Simulation summary

NiGeP3 [Cc] | r2SCAN meta-GGA | number of electrons in occupied 3d states per Ni atom 8.8 | band center ε_3d − EF of occupied Ni states -3.16 eV | number of electrons in occupied 4s states per Ge atom 1.6 | band center ε_4s − EF of occupied Ge states -8.75 eV | number of electrons in occupied 4p states per Ge atom 2.6 | band center ε_4p − EF of occupied Ge states -4.38 eV
C13H16BNO2 [C2/c] | r2SCAN+rVV10 | number of electrons in occupied 2p states per C atom 2.9 | centroid of the occupied C 2p PDOS (E_VBM = 0) -3.75 eV | number of electrons in occupied 1s states per H atom 0.7 | centroid of the occupied H 1s PDOS (E_VBM = 0) -4.57 eV | number of electrons in occupied 2p states per B atom 1.3 | centroid of the occupied B 2p PDOS (E_VBM = 0) -4.03 eV